First-principles data

Within LAK on r2SCAN geometries, a Zn atom (bonded to 4 O; 3.73 Å from the defect) at an O vacancy (charge +2; the missing O was bonded to 2 Ga and 3 Zn; nearest metals Zn at 2.1 Å, Ga at 2.2 Å, Zn at 2.4 Å, Zn at 2.4 Å and Ga at 2.8 Å) in amorphous InGaZnO4 of low density (5.53 g/cm³) (remark: such values missed their lab check; a learned potential made the glass; includes a lasting rearrangement of the glass; the sign means little, as η is near 1) is found to have a quadrupole coupling C_Q of ⁶⁷Zn of 17.5 MHz.